Calculated properties

compound & space group & system & functional & result \\
\hline
BaPbZr2O6 & Pmm2 & +1% biaxial strain in the (001) plane & DFT-r2SCAN & unit-cell parameter a 4.231 Å; cell parameter along the b axis 8.454 Å; length of lattice vector c 4.191 Å; crystallographic density D$_{x}$ 6.901 g/cc; mean nearest-neighbour (NN) spacing 2.202 Å; shortest center-to-vertex distance in the Ba coordination polyhedron 2.908 Å \\
Ga$_{4}$AsN$_{3}$ & P-43m, No. 215 & - & DFT-PBEsol & unit-cell parameter a 4.799 Å; crystallographic density D$_{x}$ 5.947 g/cc; mean nearest-neighbour (NN) spacing 2.053 Å \\